{"formula": "OH-terminated amorphous Al2O3 (7.2 OH nm⁻²)", "xc": "r2SCAN ΔSCF on r2SCAN+rVV10 geometries", "remark": "one small patch, and a learned potential made the glass; the surface is metastable, as it has a lower form", "core-level O 1s binding energy (interior line, about 5 Å deep, from the vacuum level, calibrated to one measured line) [eV]": 536.03}
{"formula": "α-cristobalite SiO2(101) with 4.9 single silanols per nm²", "case": "surface O atom (bonded to H, and to Si of the adsorbate; accepting an H bond from O, donating an H bond to O; 0.9 Å above the adsorbate-free surface's top heavy atom) beside reacted SiF2 (turned into F2HOSi (with OH from the slab, on Si)), coverage 0.61 per nm²", "xc": "HSE06 ΔSCF on r2SCAN+rVV10 geometries", "remark": "its lab check passed, but had no case like this; other products may be lower", "core-level O 1s binding energy (from the vacuum level of the adsorbate-free surface, calibrated to one measured line) [eV]": 538.48, "core-level O 1s binding-energy shift (relative to the substrate's own line) [eV]": 0.53}
{"formula": "bare monoclinic HfO2(-111)", "case": "surface O atom (bonded to 3 Hf; 1.0 Å below the surface's top heavy atom; one of 6 alike)", "xc": "r2SCAN ΔSCF on r2SCAN+rVV10 geometries", "remark": "its lab check passed, but had no case like this", "core-level O 1s binding energy (from the vacuum level, calibrated to one measured line) [eV]": 535.04, "core-level O 1s binding-energy shift (relative to the substrate's own line) [eV]": -0.44, "initial-state part of the O 1s shift (relative to the substrate's own line) [eV]": -0.62, "final-state (screening) part of the O 1s shift (relative to the substrate's own line) [eV]": 0.18}